DFT results

Zr3SnO8(111) slab in #215
functional: r²SCAN+rVV10
surface energy per unit area: 1.50 J m-2

MgHgSn2As4 in I-4, (110) surface
functional: r²SCAN+rVV10
surface energy per unit area: 0.68 J m-2

Sr7Pb3N2(100) slab in #65
functional: r²SCAN
surface energy per unit area: 0.57 J m-2

Mn3Si in Pm-3n, (111) surface
functional: r²SCAN
surface energy per unit area: 1.51 J m-2

TaMoC(001) slab in #12
functional: r²SCAN
surface energy per unit area: 2.37 J m-2

rutile manganese difluoride(100) slab in #136
functional: r²SCAN+U
surface energy per unit area: 0.64 J m-2

Ba3BiO in Pm-3m, (110) surface
functional: r²SCAN+rVV10
surface energy per unit area: 0.51 J m-2

Sr14Sn3As12(11-23) slab in #146
functional: r²SCAN+rVV10
surface energy per unit area: 0.83 J m-2